Computed values

Crystal  Space group  System  Functional  Remark  Result
Sc-Co-Au compound Sc8CoAu2  C2/m  197Au Mössbauer resonance  r2SCAN  -  quadrupole splitting (Au) -2.25 mm/s; field gradient Vzz (Au) -20.3 ×10²¹ V/m²; field gradient's asymmetry (Au) 0.50
ordered BeSn0.5Si0.5As2  I-4  -  HSE06 + SOC  -  undoped Seebeck coefficient (600 K) 27 μV/K
K3NaIrO6 (potassium sodium iridium oxide)  R-3c  -  r2SCAN  -  field gradient Vzz (Ir) -33.3 ×10²¹ V/m²; field gradient's asymmetry (Ir) 0.07; quadrupole coupling size (Ir) 658 MHz; highest NQR line (Ir) 329 MHz
Sc2Ir3Ge (scandium iridium germanide)  R-3m  193Ir Mössbauer resonance  r2SCAN  -  quadrupole splitting (Ir) 4.27 mm/s; field gradient Vzz (Ir) 24.0 ×10²¹ V/m²; field gradient's asymmetry (Ir) 0.99
R-3m MoB2(10-14) on P-62m TaN(10-10)  -  -  r²SCAN+rVV10  -  work of separation 3.34 J/m²; shortest distance across 1.59 Å; contact potential 0.29 eV
Ba4InIrO8  Cmmm  -  r2SCAN  -  quadrupole coupling size (Ir) 501 MHz; highest NQR line (Ir) 250 MHz
Mg-Ga-Al compound Mg2Ga5Al2  P-1  -  r2SCAN  -  elastic constant (C25) 0.2 GPa; elastic constant (C34) -3.1 GPa; elastic constant (C35) -0.8 GPa; elastic constant (C36) -0.9 GPa
U2NaO2Br6  Immm  -  r²SCAN+rVV10 shifted to the HSE06 gap  -  onset of direct absorption at 1 per μm 1.42 eV
BaPtAuBiSb  P21/m  -  r²SCAN+rVV10  -  field gradient Vzz (Au) -6.71 ×10²¹ V/m²; field gradient's asymmetry (Au) 0.01; quadrupole coupling size (Au) 88.7 MHz; highest NQR line (Au) 44.4 MHz
Ni-Pt-Zn compound Ni14PtZn  Amm2  -  r2SCAN  -  field gradient Vzz (Pt) -2.51 ×10²¹ V/m²; field gradient's asymmetry (Pt) 0.19; field gradient's asymmetry (Zn) 0.16
Mn2FeGe5 (manganese iron germanide)  P-4n2  -  r2SCAN  -  field gradient's asymmetry (Fe) 0.50
SnBa2SbAs  P2_1/m  -  r²SCAN + SOC  The undoped crystal's own electrons and holes change the coefficient by 10 μV/K or more up to 10¹⁹ per cm³ at 300 K, up to 10²⁰ at 600 K and up to 10²⁰ at 900 K, and the second set's often at heavier doping and lower temperature too. Those values, of which some even have their sign reversed, hang on the gap, and on giving electrons and holes the same relaxation time. r2SCAN usually makes a gap too narrow. HSE06 gives these bands a gap of 0.28 eV  undoped Seebeck coefficient (third, 300 K) 6 μV/K
Pd-Au-Zn compound PdAuZn4  C2/m  -  r2SCAN  -  quadrupole coupling size (Au) 171 MHz; highest NQR line (Au) 85.7 MHz
rhombohedral GaF3(0001) covered by rhombohedral As(0001)  -  -  r²SCAN+rVV10 with HSE06 band edges  this method failed a lab check: a barrier's change between two metals on one substrate  electron barrier 0.21 eV
BaLaFeTiO6  F-43m  -  r²SCAN + SOC  -  orbital moments (spins along [1 −1 1], Fe) 0.016 μB; orbital moments (spins along [110], Fe) 0.016 μB
kieserite (MgSO4·H2O)  -  -  r2SCAN  -  rms displacement at 298 K (S, a) 0.071 Å; rms displacement at 298 K (S, b) 0.077 Å; rms displacement at 298 K (S, c) 0.079 Å; rms displacement at 298 K (O, a) 0.093 Å; rms displacement at 298 K (O, b) 0.107 Å; rms displacement at 298 K (O, c) 0.108 Å
Rb2Na3ReO6 (rubidium sodium rhenium oxide)  C2/m  rubidium self-interstitial, defect formation energy minimized over growth conditions  r²SCAN with HSE06 band edges  further charges may be stable  formation energy with Fermi level at valence band top (charge +1) -1.72 eV
chalcopyrite AlAgSe2  -  manganese substitutional on aluminum  r²SCAN with HSE06 band edges  further charges may be stable  transition level above valence band (0/-1) 0.83 eV; transition level below conduction band (0/-1) 1.48 eV
NiV2S4 (nickel vanadium sulfide)  C2/m  -  r²SCAN + SOC  -  orbital moments (spins along [−0.03 0 1], Ni) 0.073 μB; orbital moments (spins along [−0.03 0 1], V) -0.025 μB
NaAuI6 (sodium gold iodide)  P-1  -  r²SCAN+rVV10  -  quadrupole coupling size (Au) 133 MHz; highest NQR line (Au) 68.1 MHz
Al2CuAsSe2  I-4m2  -  GW (G0W0 from r²SCAN)  -  calculated band gap 2.07 eV
Sc2Ir2O7 (scandium iridium oxide)  Fd-3m  -  r2SCAN  -  quadrupole coupling size (Ir) 128 MHz; highest NQR line (Ir) 64.2 MHz
Ba-Mg-Pt-Al compound BaMg2PtAl  P4/mmm  -  r2SCAN  -  field gradient Vzz (Ba) 0.13 ×10²¹ V/m²; quadrupole coupling size (Ba) 0.755 MHz; highest NQR line (Ba) 0.378 MHz
Cu3MoS4  P-43m  -  HSE06  -  calculated band gap 0.26 eV